We ran TM on the (11-20) surface of hexagonal YbHgSn (P6₃mc) (9.6-Å-thick slab) (remark: doubtful: it includes the strain energy of another functional's geometry) and found that its surface energy σ is 1.1 J/m². We ran HISS on the (100) surface of BaAu2GaAl (P4/nmm) (4.6 Å film) and found that its E_vac − E_F is 3.3 eV. We ran rMS-RPBEl on the (11-20) surface of trigonal La₆RhCo₂ (P-31m) (13.9-Å-thick slab) and found that its DOS near E_F (about ±0.2 eV) is 0.996 states/eV per atom. When monoclinic Al₃Ga₃S₆TeSe₂ (Cm) is calculated with PET-OMat-S (machine-learned potential), the formation energy is -0.8 eV per atom. When an Ag-on-Cu substitution in cubic LaYPdCu (F-43m) (1 in every 8 substituted) is calculated with DFT (r2SCAN), the substitutional energy is -0.2 eV. When the (001) surface of LiVSi₂O₆ pyroxene (9.9-Å-thick slab) is calculated with DFT (r2SCAN), the magnetic moment is 0.2 μB/atom. We ran DFT (r2SCAN) on tetragonal Ru₄CuAl₅ (P4/mmm) and found that its volume is 13 A^3/atom. When the (110) surface of Ag2GeSbS4 (Pmn21) (10.3 Å film) is calculated with DFT (PBEsol), the valence band maximum below the vacuum level is 4.8 eV. We ran MACE-MPA-0 (machine-learned potential) on a neutral Ni vacancy in RbNiBr3 (P63/mmc) (30-atom cell, from the pure elements) (remark: not the ground state) and found that its ΔE_f is 0.8 eV. We ran r2SCAN+SOC on Ca2Pt3ZnSi4 (P-4m2) and found that its DOS near E_F (about ±0.4 eV) is 0.361 states/eV per atom. When Ti3Pt2Zn (Pmma) is calculated with DFT (PBEsol), the lattice parameter a is 13.47 Å, the b-axis lattice constant is 2.802 Å and the c is 4.737 Å. When the (001) surface of orthorhombic Hf₆Fe₅Ni (Immm) (13.2-Å-thick slab) is calculated with SevenNet-0 (machine-learned potential), the surface energy σ is 2.1 J/m². We ran DFT (PBEsol) on the (100) surface of tetragonal Cs₂OsCl₅Br (I4mm) (14.6-Å-thick slab) and found that its surface energy σ is 0.1 J/m². When an In-on-Tl substitution in rhombohedral Tl₂ZrBr₆ (R-3) (1 in every 8 substituted) is calculated with hybrid DFT (HSE06), the calculated widest band gap in the vicinity of the Fermi level is 3.148 eV and the calculated gap between the highest occupied and lowest unoccupied levels is 3.148 eV. When Sr4MoWO8 (Cmmm) is calculated with AM05 (remark: doubtful: the cell and its end members may not have kept one structure), the ΔE_mix vs. I4/mmm Sr₂MoO₄ and I4/mmm Sr₂WO₄ is -8.130 meV/atom. We ran DFT (PBEsol) on tetragonal RhCo₂Al₃ (P4/mmm) and found that its DOS near E_F (about ±0.4 eV) is 0.421 states/eV per atom, its degree of spin polarisation around E_F is 5.73 % and its max. atomic spin moment m_s is 0.097 μB.